DFT results

Within r2SCAN meta-GGA, FeMoB (#62) is found to have a shear modulus of 160 GPa and a Young's modulus of 398 GPa.

Within r2SCAN meta-GGA, RhMgF₆ (#148) is found to have a shear modulus of 32 GPa and a Young's modulus of 73 GPa.

hP12-tungsten diboride was studied in r2SCAN meta-GGA, where its shear modulus equals 239 GPa and its Young's modulus equals 581 GPa.

Within DFT (PBE), EuVN2 (R-3m) is found to have a shear modulus of 118 GPa and a Young's modulus of 293 GPa.

OsNi₂Re (#63) was studied in r2SCAN meta-GGA, where its shear modulus equals 111 GPa and its Young's modulus equals 299 GPa.

YbHBr (P4/nmm) was studied in r2SCAN meta-GGA, where its shear modulus equals 17.9 GPa and its Young's modulus equals 43 GPa.

PrScSi (I4/mmm) was studied in DFT (PBE), where its shear modulus equals 41 GPa and its Young's modulus equals 102 GPa.

Within r2SCAN meta-GGA, Nb₄OsN₃H₂ (#187) (spin-unpolarized) is found to have a shear modulus of 125 GPa and a Young's modulus of 328 GPa.

Within r2SCAN meta-GGA, Al₂CoSc (#63) is found to have a shear modulus of 59 GPa and a Young's modulus of 151 GPa.

Within DFT (PBE), MgNa₂Cl₄ (#55) is found to have a shear modulus of 12 GPa and a Young's modulus of 31 GPa.

Within r2SCAN meta-GGA, IrLuB₄ (#65) is found to have a shear modulus of 151 GPa and a Young's modulus of 376 GPa.

MnEuSi (#129) was studied in r2SCAN meta-GGA, where its shear modulus equals 35.7 GPa and its Young's modulus equals 87 GPa.

BeLiN (#14) was studied in r2SCAN meta-GGA, where its shear modulus equals 71 GPa and its Young's modulus equals 171 GPa.

In2Te3 (Imm2) was studied in r2SCAN meta-GGA, where its shear modulus equals 12 GPa and its Young's modulus equals 30 GPa.

Within r2SCAN meta-GGA, Au₂YCaSi₂ (#187) is found to have a shear modulus of 30 GPa and a Young's modulus of 77 GPa.

Within DFT (PBE), CsCl-type OsTi is found to have a shear modulus of 134.3 GPa and a Young's modulus of 341 GPa.